Calculated properties

At the r²SCAN level, Cu incorporated on the Pd sublattice (site 2 of 2) in VPd3Au12 in P4/mmm, tetragonal (1 in 6) shows a substitution energy of 0.35 eV.
According to PBEsol, Ge incorporated on the Cd sublattice in MgCdZn2O4 in I-4, tetragonal (1 in 5) (remark: doubtful) has a substitution energy of 0.17 eV.